Computed values

With ωB97X-D3(BJ), we obtain for the transition state for the gas-phase protolysis reaction IrCl(CO)3 + H2O2 → Ir(OOH)(CO)3 + HCl (reaction path with 2S+1 = 1) a bond-breaking Ir···Cl distance of 3.16 Å, a breaking-bond Ir-Cl MBO of 0.19, a bond-breaking H···O distance of 1.05 Å, a breaking-bond H-O MBO of 0.72, an incipient Ir–O bond distance of 2.13 Å and an Ir–O Mayer bond order (forming bond) of 0.45.